First-principles data

According to DFT (PBEsol), MoZrO5 (I4mm) (under 12 GPa pressure) (remark: doubtful) has a hole eff. mass (directional harmonic avg.) of 1.695 m₀. According to DFT (PBEsol), SrSi6N8 (Imm2) (-4.5% uniaxial deformation along [001], cell otherwise fixed) (remark: doubtful) has a hole eff. mass (directional harmonic avg.) of 1.322 m₀. According to WC, aluminum niobate (P2/c) (remark: doubtful) has a hole eff. mass (directional harmonic avg.) of 2.295 m₀. According to DFT (PBE), Al2PAs (R3m) has a hole eff. mass (directional harmonic avg.) of 0.285 m₀.